Computed values

At the LDA level, WMo2Pt (P4/mmm) shows an average DOS within approximately ±0.2 eV of the Fermi level of 0.796 states/eV per atom, a ⟨vF⟩ of 6.178 10⁵ m/s, a G_VRH of 134.9 GPa, a Young's modulus E in the Hill approximation of 354.2 GPa, a c11 of 418.5 GPa and a c12 of 263.2 GPa.

At the rSCAN level, WCu2 (P6/mmm) (on the lattice of TiCu2) shows an average DOS within approximately ±0.2 eV of the Fermi level of 0.906 states/eV per atom.

At the HSE06+D3(BJ) level, MoReS3Te (P3m1, #156) shows an average DOS within approximately ±0.2 eV of the Fermi level of 0.279 states/eV per atom, a G_VRH of 51.82 GPa, a Young's modulus E in the Hill approximation of 126.9 GPa, a c11 of 239.9 GPa, a c12 of 49.32 GPa and a c13 of 26.45 GPa.

According to revTPSS, Zr2Fe2Al (Immm, #71) (uniaxial strain ∥ [100]: -3%) has an average DOS within approximately ±0.2 eV of the Fermi level of 0.757 states/eV per atom.

According to r2SCAN, NbMoRuC (P-6m2, #187) has an average DOS within approximately ±0.2 eV of the Fermi level of 0.580 states/eV per atom.

At the optB86b-vdW level, Si2CGe (Pmm2) (-2.25% uniaxial strain along [010]) shows an average DOS within approximately ±0.2 eV of the Fermi level of 0.082 states/eV per atom and an applied uniaxial stress (σ > 0 for tension) of -4.014 GPa.

At the PBEsol+SOC level, MgSc2Ag (Fm-3m) (on the lattice of MgY2Ag) shows an average DOS within approximately ±0.2 eV of the Fermi level of 1.285 states/eV per atom and a ⟨vF⟩ of 2.604 10⁵ m/s.

According to r2SCAN, ordered Nb0.5Ta0.5B (Pmc2_1, #26) has an average DOS within approximately ±0.2 eV of the Fermi level of 0.197 states/eV per atom.

At the HSE06 level, TiReSeTe3 (P3m1) (on the lattice of TiZrSeTe3) shows an average DOS within approximately ±0.2 eV of the Fermi level of 0.288 states/eV per atom.

According to rSCAN, TiRu2Al3 (P4/mmm, #123) (same cell size and shape as TiCo2Al3) has an average DOS within approximately ±0.2 eV of the Fermi level of 0.691 states/eV per atom.

At the PBEsol+SOC level, CoPdAg2In (P3m1, #156) (+1.6% biaxial strain parallel to (0001)) shows an average DOS within approximately ±0.2 eV of the Fermi level of 1.036 states/eV per atom, a largest local magnetic moment (spin contribution) of 1.881 Bohr magnetons and a largest orbital moment magnitude on any atom of 0.182 Bohr magnetons.

At the PBEsol+SOC level, D022 MoNi3 shows an average DOS within approximately ±0.2 eV of the Fermi level of 0.758 states/eV per atom.

At the BEEF-vdW level, HfNb (Fd-3m, #227) shows an average DOS within approximately ±0.2 eV of the Fermi level of 1.692 states/eV per atom and a ⟨vF⟩ of 4.041 10⁵ m/s.

At the r2SCAN level, Ni3Sn4 (C2/m, #12) (at 5 gigapascals) shows an average DOS within approximately ±0.2 eV of the Fermi level of 0.372 states/eV per atom.

At the r2SCAN level, Pd2Si3 (P6_3/mmc, #194) (uniaxial strain ∥ [0001]: +2.4%) shows an average DOS within approximately ±0.2 eV of the Fermi level of 0.265 states/eV per atom, an E_strain of 4.133 meV/atom and an applied uniaxial stress (σ > 0 for tension) of 3.358 GPa.

At the PBEsol level, TaRhNiAu (I-4m2, #119) shows an average DOS within approximately ±0.2 eV of the Fermi level of 0.393 states/eV per atom, a ⟨vF⟩ of 4.971 10⁵ m/s, a G_VRH of 97.56 GPa, a Young's modulus E in the Hill approximation of 258.8 GPa, a c11 of 325.9 GPa and a c12 of 217.6 GPa.

According to vdW-DF3-opt2, CuGeAsSe (R3m, #160) has an average DOS within approximately ±0.2 eV of the Fermi level of 0.180 states/eV per atom and a ⟨vF⟩ of 4.295 10⁵ m/s.

According to PBEsol+D3(BJ), SrAgSi3 (I4mm, #107) (+1.2% biaxial strain parallel to (110)) has an average DOS within approximately ±0.2 eV of the Fermi level of 0.226 states/eV per atom, an E_strain of 2.273 meV/atom and an average in-plane stress (tensile positive) of 1.611 GPa.

According to rMS-RPBEl, ScBiS2 (C2/c, #15) (uniaxial strain ∥ [010]: -1.6%) has an average DOS within approximately ±0.2 eV of the Fermi level of 0.120 states/eV per atom.

According to LDA, 1T-TiTe2 (P-3m1) (+1.5% uniaxial strain along [1-100], other dimensions held) has an average DOS within approximately ±0.2 eV of the Fermi level of 0.521 states/eV per atom, a ⟨vF⟩ of 3.780 10⁵ m/s, an E_strain of 1.670 meV/atom and an applied uniaxial stress (σ > 0 for tension) of 1.362 GPa.

According to LDA (VWN), LuCuSi (P6_3mc, #186) has an average DOS within approximately ±0.2 eV of the Fermi level of 0.231 states/eV per atom.

According to HISS, TiSn (P6_3/mmc, #194) has an average DOS within approximately ±0.2 eV of the Fermi level of 0.235 states/eV per atom and a ⟨vF⟩ of 5.542 10⁵ m/s.

At the HISS level, Nb2W3Mo4 (P-3m1, #164) shows an average DOS within approximately ±0.2 eV of the Fermi level of 0.266 states/eV per atom.

At the r2SCAN level, ScZrAuZn (P4mm, #99) shows an average DOS within approximately ±0.2 eV of the Fermi level of 0.909 states/eV per atom, a ⟨vF⟩ of 2.585 10⁵ m/s, a polarization-averaged intraband plasma energy of 3.413 eV, a free-carrier plasma energy in the ab plane of 3.611 eV, a c-axis unscreened plasma energy of 2.979 eV and a direction-averaged ρλ of 13.26 10⁻¹⁶ Ω m².